Simulation summary

Si-terminated NiSi2(111) with 15.6 Ni per nm² preadsorbed plus a further adsorbed Ni atom, 1.15 nm² cell by rev-vdW-DF2 → shortest bond from adsorbate Ni to surface Ni 2.30 Å, shortest bond from adsorbate Ni to surface Si 2.69 Å